First-principles data

Formula	Space group	Case	Functional	Remark	Result
A-type La2O3	-	Mn at an interstitial site	hybrid DFT (HSE06)	-	minimum Mn–O interatomic distance in charge state -3 2.12 Å; minimum Mn–O interatomic distance in charge state -5 2.04 Å
cubic Y2O3	Ia-3	Al on Y's site next to Ge on Y's site, charge -1, C1 symmetry, local vibrational mode: the 3rd highest of 3 found about its light atoms, mostly of atoms other than the defect's Al	RPBE at r²SCAN's lattice	its lab check passed, but had no case like this; may lie within the host's longitudinal optical band	harmonic wavenumber 615 cm^-1
clean (100) facet of the cubic polymorph of TaN (distorted structure)	-	C atom (bonded to 2 H, C and Al) of intact adsorbed AlEt3, 0.65 nm⁻² coverage	r²SCAN ΔSCF on r²SCAN+rVV10 geometries	not checked against measurements; the thin slab distorts; the surface is metastable, as it has a lower form; the slab is probably too thin, so it may be 0.4 eV off; the hole is probably overscreened in this small cell	core-level C 1s binding-energy shift (relative to C bonded to 2 H, C and Al in gaseous AlEt3, after adding the adsorbate-free surface's work function) -1.55 eV; final-state (screening) part of the C 1s shift (relative to C bonded to 2 H, C and Al in gaseous AlEt3, after adding the adsorbate-free surface's work function) -1.53 eV
pristine tantalum (110) substrate	-	C atom (in C2H5Ga; bonded to 3 H and C) of reacted GaEt3 (split into C2H5Ga (on Ta), C2H5 (on Ta), C2H4 (on Ta) and H (on Ta)), 0.81 nm⁻² coverage	r²SCAN ΔSCF on r²SCAN+rVV10 geometries	not checked against measurements; other products may be lower	initial-state part of the C 1s shift (relative to C bonded to 3 H and C in gaseous GaEt3, after adding the adsorbate-free surface's work function) 1.13 eV
bare Ir(111)	-	band of the skeletal bend at C bonded to three C and Pt (mixed with the skeletal bend at Ir bonded to C and 9 Ir; skeletal bend at CH bonded to two C, Ir and Pt; the highest in wavenumber of 3 such; one mode per cell) at the reacting site after the step Pt(MeCp)Me3 → C9H15Pt* + H* (Pt(MeCp)Me3 dissociates at a C-H bond of the ring's methyl), 1.0 nm² cell	r²SCAN+rVV10	not checked against measurements; the product may have lower forms	IR band intensity per simulation cell (electric field along the surface normal) 0.2 km/mol
reaction H2* → 2 H* on Al/Ir-terminated IrAl(110) precovered with 3.9 Al per nm²	-	A = 1.02 nm²	r²SCAN+rVV10//rev-vdW-DF2	not checked against measurements	ΔEr (each adsorbed species calculated separately) -1.47 eV
diamond cubic Si	Fd-3m	B on Si's site next to interstitial Ni, charge 0, spin 1/2, about Cs symmetry, nucleus: Ni with 1 B at 2.10 Å and 7 Si at 2.44 to 2.77 Å, part of the defect and with the most spin	PBEsol on HSE06 geometries	another electronic state than HSE06's	local spin population from Voronoi analysis 0.074 electrons
reaction Si2H6* → 2 SiH3* on Ni/Si-terminated NiSi(111) precovered with 6.9 Cl per nm²	-	A = 1.16 nm²	optB88-vdW//rev-vdW-DF2	the same calculation in rev-vdW-DF2 missed its lab check on clean surfaces' barriers; the surface itself rearranges; the layer rearranges into a higher form than its reference, and a lower one may exist; only an estimate, as no saddle converged; it binds differently on the clean surface	change in apparent activation energy relative to the clean surface, both measured from the gas phase 0.72 eV
a Si vacancy near the interface of Al2O3 on Si(001)	-	3.0 Å into the Si from interface 2, the lower (001) face of Si against Al2O3, at a site bonded to 4 Si	hybrid DFT (HSE06)	one site in one model; one charge is only metastable; includes a wider rearrangement of the stack; not converged with the cell's size; this method missed its lab check	ε(-2/-3) − E_VBM, Si 1.34 eV; CTL (-2/-3) depth below the Si CBM -0.21 eV; -2/-3 trap level above the valence band edge of amorphous Al2O3 4.75 eV; E_CBM(a-Al2O3) − ε(-2/-3) 0.68 eV
transition state of the gas-phase reaction Ru(C2H5)Cp(CO)2 + SiH3NHSiH3 → Ru(N(SiH3)2)Cp(CO)2 + C2H6	-	singlet path, step 1 of 2; second reactant: a molecular model of an imide bridge; surface modeled: silicon nitride	ωB97X-D3(BJ)	-	unsigned imaginary frequency νi 786 cm^-1; Ru–H bond length (additional bond between the reactants) 1.96 Å; bond order (Mayer) of the additional Ru···H bonding interaction between the reactants 0.17; Hirshfeld fragment charge (first reactant) 0.60 e
PbSe	Fm-3m	cleavage on the (100) plane, cut between atomic planes 3.09 Å apart, with Pb and Se outermost on both sides	DFT (r2SCAN)	not checked against measurements	relaxed W_sep (1×1 cell, total for the two surfaces) 0.493 J m-2; sum of the unrelaxed surface energies of the two cleavage faces (γ1 + γ2) 0.603 J m-2; ideal cleavage strength (rigid separation) 4.43 GPa; opening displacement at peak traction 0.45 Å; unrelaxed work of separation per bond broken 0.36 eV
cubic ZnS	#216	S substituting for Zn at an undissociated screw dislocation, Burgers vector 1/2⟨110⟩, line along ⟨110⟩, core structure: shuffle set, in the middle of a six-membered ring, one defect per 15.2 Å of line	HSE06 on r²SCAN geometries	the same calculation in r2SCAN missed its lab check in Si; the core shifts or is rebuilt, so it depends on the defects' spacing	Eb to the dislocation (Eb > 0 attractive), EF at midgap, q_core = -2, q_bulk = 0 2.13 eV; binding energy to the dislocation in charge state +1 (positive = attractive) 1.79 eV; binding energy to the dislocation in charge state 0 (positive = attractive) 1.95 eV; binding energy to the dislocation in charge state -2 (positive = attractive) 2.97 eV
Al,Ta-codoped polar orthorhombic Hf0.5Zr0.5O2 (Pca2₁) with 6.25% Al and 6.25% Ta on the cation sites	-	Hf14Zr14Al2Ta2O64 SQS supercell, one configuration, matched to the polar phase's (001) plane at -2% biaxial strain, own lowest-energy orientation	r²SCAN+rVV10	not checked against measurements	calculated VBM–CBM gap (counting any defect levels) 4.2 eV
MoC	P-6m2	dissolved V, rich limits set by the pure elements or spontaneous vacancies, ignoring other compounds	RPBE on r²SCAN geometries	the same calculation in r2SCAN missed its lab check	activation energy for Mo-vacancy-mediated diffusion at equilibrium under Mo-rich conditions, referenced to the most stable site 8.27 eV; activation energy for Mo-vacancy-mediated diffusion at equilibrium under C-rich conditions, referenced to the most stable site 7.90 eV
alpha-quartz SiO2	P3221	N on O's site next to Zr on Si's site, charge +2, spin 1/2, about C1 symmetry, nucleus: Si with 4 O at 1.58 to 1.74 Å, 2.74 Å from the atom with the most spin	DD-PBE0 on HSE06 geometries	-	local spin population from Voronoi analysis 0.002 electrons
gaseous Mg(O2CH)2	-	name: bis(formato)magnesium	G0W0@ωB97X-D3(BJ)//ωB97X-D3(BJ)	-	ionisation energy of occupied level 1, counted from the highest, degenerate levels grouped 12.0 eV
charge-compensated Sc-doped tetragonal ZrO2 (P42/nmc) with Sc on 12.5% of cation sites and vacancies on 3.12% of O sites	-	Zr28Sc4O62 SQS supercell, one configuration, matched to the polar phase's (111) plane at 0% biaxial strain, own lowest-energy orientation	DFT (LDA)	not checked against measurements	smallest pseudocubic lattice constant 5.027 Å; intermediate pseudocubic lattice parameter 5.029 Å; longest pseudocubic lattice parameter 5.088 Å
4H-SiC	#186	S on the C site complexed with N at an interstitial site, charge-state-specific ground-state geometry	hybrid DFT (HSE06)	not checked against measurements	shift of the defect formation energy on -1.5% hydrostatic volume change, q = -1, Fermi level pinned at the valence band maximum 456 meV; shift of the defect formation energy on +1.5% hydrostatic volume change, q = -1, Fermi level pinned at the valence band maximum -446 meV; E_form(ε_biax = -2%) − E_form(ε_biax = 0), (001) plane, q = -1, EF = EV 901 meV; E_form(ε_biax = +2%) − E_form(ε_biax = 0), (001) plane, q = -1, EF = EV -1128 meV; ΔE_form (-1% strain, uniaxial stress ∥ [100], q = -1, EF at VBM, most stable orientation) 114 meV; ΔE_form (+1% strain, uniaxial stress ∥ [100], q = -1, EF at VBM, most stable orientation) -249 meV
amorphous oxide with a metal composition of In:Ga:Zn = 2:1:3	-	O atom (neighbours Zn at 1.92 Å (which has 4 O), Zn at 2.01 Å (5 O), In at 2.03 Å (6 O), In at 2.54 Å (5 O)), defect-free, melt-quenched sample 4	LAK ΔSCF on r²SCAN geometries	not checked against measurements; a learned potential made the glass	core-electron binding energy shift ΔCEBE of O 1s from the O mean in the defect-free film -0.34 eV
C2* on CHC-precovered Rh(211), 3.7 CHC nm⁻²	-	A = 1.07 nm²	r²SCAN+rVV10//rev-vdW-DF2	the same calculation in rev-vdW-DF2 missed its lab check on clean surfaces; the slab's lower magnetic state isn't used	energy of formation from CH4(g) and H2(g) 3.85 eV; E_ads − E_ads(clean surface), positive if weaker 1.26 eV
hafnon (HfSiO4)	-	B on the Si site complexed with a Si-on-Hf antisite, charge-state-specific ground-state geometry	DFT (r2SCAN)	not checked against measurements	(−1/−2) defect level above the top of the valence band 4.95 eV; d(ET − EV)/dp, -1/-2 level 72 meV/GPa; linear pressure coefficient of E_CBM − ε(-1/-2) -47 meV/GPa
intermediate of the gas-phase silylation Rh(acac)(cod) + SiHCl3 → Rh(SiCl3)(cod) + Hacac	-	singlet, whose only reacting bonds are the old Rh-O and the new Rh-Si; Hacac: acetylacetone (enol), acac: acetylacetonate, cod: 1,5-cyclooctadiene	r²SCAN-D4//ωB97X-D3(BJ)	not checked against measurements	H − H(separated reactants) at 298 K -15.4 kJ/mol
missing Ga atom near the Al2O3/Ga-terminated GaAs(001) interface	-	6.1 Å into the GaAs from interface 1, the upper cation-terminated (001) face of GaAs against Al2O3, at a site bonded to 4 As, Fermi level at the VBM of GaAs, against α-Ga	HISS	one site in one model; the defect moves or rebonds away from this site; not converged with the cell's size; a hybrid's energy for a metal is a doubtful reference; not checked against measurements	formation energy (q = +1) 3.48 eV
bare Pt(111)	-	ordered monolayer of the phosphonic acid C2H7O3P (R-PO(OH)2 → RPO3H* + ½ H2, R = ethyl), 3.75 molecules per nm², 1 per cell	rev-vdW-DF2	this kind of calculation missed its lab check	molecular layer thickness, taken as the vertical distance from the uncoated surface's top atom to the layer's top atom, H not counted 4.5 Å